Compound  Symmetry  Method  Mean distance from P to its 8 nearest neighbours [Å]
ordered MoAs0.5P0.5  Pmc2_1  r2SCAN  2.635
Ba4Mg4AsP3O2  Amm2  HSE06  3.020